{"formula": "tin diselenide", "case": "freestanding sheet, -1.2% in-plane uniaxial strain perpendicular to the shortest lattice vector", "xc": "WC", "electron affinity (EA) [eV]": 5.29}
{"formula": "tin dioxide", "case": "freestanding sheet", "xc": "DFT-HSE06", "electron affinity (EA) [eV]": 5.21}
{"formula": "CIPSe", "case": "freestanding sheet, +2% uniaxial strain along the shortest lattice vector", "xc": "DFT-PBEsol", "electron affinity (EA) [eV]": 4.54}
{"formula": "Au2AlGaSe2Te2", "case": "sheet", "xc": "DFT-PBEsol", "remark": "doubtful", "electron affinity (EA) [eV]": 5.18}
{"formula": "indium(I) iodide", "case": "freestanding sheet, in-plane εxx = εyy = -0.8%", "xc": "HSEsol", "electron affinity (EA) [eV]": 2.53}
{"formula": "SnPbSSe", "case": "sheet, +2.25% biaxial strain in its plane", "xc": "DFT-PBE", "remark": "doubtful", "electron affinity (EA) [eV]": 3.00}
{"formula": "WSe2", "case": "sheet", "xc": "DFT-PBE", "electron affinity (EA) [eV]": 3.41}
{"formula": "WS2", "case": "sheet", "xc": "rSCAN", "electron affinity (EA) [eV]": 4.08}
{"formula": "In5GaSe6", "case": "sheet, +4.8% biaxial strain in its plane", "xc": "HSE06@PBE", "electron affinity (EA) [eV]": 4.92}
{"formula": "Sn₂TiZrSe₈", "case": "freestanding sheet, in the unit cell of ZrTiSn₂S₈", "xc": "DFT-HSE06", "electron affinity (EA) [eV]": 4.94}
{"formula": "BiSbTe3", "case": "sheet", "xc": "DFT-r2SCAN", "electron affinity (EA) [eV]": 4.33}
{"formula": "W2MoS6", "case": "sheet, +4.8% uniaxial strain along a shortest lattice vector, other dimensions held", "xc": "DFT-PBE", "electron affinity (EA) [eV]": 4.31}
{"formula": "Ge₂SSe", "case": "freestanding sheet, in-plane εxx = εyy = +1.2%", "xc": "DFT-PBE", "electron affinity (EA) [eV]": 3.38}
{"formula": "CdZnCl4", "case": "sheet, +3% biaxial strain in its plane", "xc": "DFT-PBE", "electron affinity (EA) [eV]": 4.16}
{"formula": "indium monosulfide", "case": "freestanding sheet", "xc": "DFT-r2SCAN", "electron affinity (EA) [eV]": 4.53}
{"formula": "hafnium nitride chloride", "case": "freestanding sheet", "xc": "revPBE", "electron affinity (EA) [eV]": 4.32}
{"formula": "ZrSSe", "case": "freestanding sheet", "xc": "DFT-PBEsol", "electron affinity (EA) [eV]": 5.38}
{"formula": "SnSb₂Te₄", "case": "freestanding sheet, in-plane εxx = εyy = -1.5%", "xc": "DFT-r2SCAN", "electron affinity (EA) [eV]": 3.95}
{"formula": "lead(II) oxide", "case": "freestanding sheet, in-plane εxx = εyy = +0.75%", "xc": "PBE0", "electron affinity (EA) [eV]": 1.41}
{"formula": "Ga₂SeS", "case": "freestanding sheet, +2% uniaxial strain along the shortest lattice vector", "xc": "revTPSS", "remark": "doubtful", "electron affinity (EA) [eV]": 3.94}
{"formula": "HfS2", "case": "sheet, +3% uniaxial strain in its plane, at right angles to a shortest lattice vector", "xc": "DFT-HSE06", "electron affinity (EA) [eV]": 4.86}
{"formula": "GeSnS₂Se₂", "case": "freestanding sheet, in-plane εxx = εyy = -1.2%", "xc": "DFT-HSE06", "electron affinity (EA) [eV]": 5.24}
{"formula": "ZrHfS₄", "case": "freestanding sheet, +1.2% uniaxial strain along the shortest lattice vector", "xc": "DFT-r2SCAN", "electron affinity (EA) [eV]": 5.20}
{"formula": "Hf₂TeSeS₂", "case": "freestanding sheet, in-plane εxx = εyy = +0.5%", "xc": "DFT-PBEsol", "electron affinity (EA) [eV]": 5.03}
{"formula": "Mo₃S₄Se₂", "case": "freestanding sheet", "xc": "DFT-HSE06", "electron affinity (EA) [eV]": 3.81}
{"formula": "Ga4TeSe2S", "case": "sheet", "xc": "DFT-HSE06", "remark": "doubtful", "electron affinity (EA) [eV]": 3.51}
{"formula": "gallium(II) sulfide", "case": "freestanding sheet", "xc": "HSE06@PBE", "electron affinity (EA) [eV]": 3.22}
{"formula": "HfPtS2Se2", "case": "sheet", "xc": "DFT (LDA)", "remark": "doubtful", "electron affinity (EA) [eV]": 5.43}
{"formula": "WMoS4", "case": "sheet, +3% uniaxial strain in its plane, at right angles to a shortest lattice vector, other dimensions held", "xc": "TPSS", "electron affinity (EA) [eV]": 4.24}
{"formula": "LiGaSSe", "case": "sheet", "xc": "DFT-PBEsol", "remark": "doubtful", "electron affinity (EA) [eV]": 5.21}
{"formula": "SnBrI", "case": "freestanding sheet, in the unit cell of PbBrI", "xc": "HSE06@PBE", "remark": "doubtful", "electron affinity (EA) [eV]": 3.92}
{"formula": "MgZnAsCl", "case": "sheet", "xc": "PBEsol+D3(BJ)", "remark": "doubtful", "electron affinity (EA) [eV]": 4.31}